Computed values

Task: estimate the revPBE result for Ga2AlAs3 (Imm2) (+1% biaxial strain in the (001) plane).
Answer: hole mass (harmonic mean over directions) 0.136 m_e

Q: What does PBE give for a freestanding sheet of ordered W0.5Mo0.5S2 (uniaxial strain εxx = -0.75%, x ∥ shortest lattice vector)?
A: The hole mass (harmonic mean over directions) is 0.496 m_e, the energy relative to the unstrained cell is 0.752 meV/atom and the uniaxial stress, positive in tension is -1.009 N/m.

Q: What does vdW-DF give for NiAs-type BaO (P63/mmc) (-2.4% uniaxial strain along [1-100], other dimensions held)?
A: The hole mass (harmonic mean over directions) is 0.805 m_e, the energy relative to the unstrained cell is 4.309 meV/atom and the uniaxial stress, positive in tension is -2.709 GPa.

Task: estimate the PBE+D3(BJ) result for WMo3S8 (Pmm2).
Answer: hole mass (harmonic mean over directions) 0.701 m_e